Computed values

When Co_Ni at the Σ5 (210)[001] STGB of CsCl-type NiAl (Ni substitutional site, 2.7 Å off the boundary plane, 1 solute/0.73 nm²) is calculated with DFT-r2SCAN (remark: not checked against measurements), the segregation energy from a substitutional site in bulk NiAl (negative if bound) is 0.02 eV.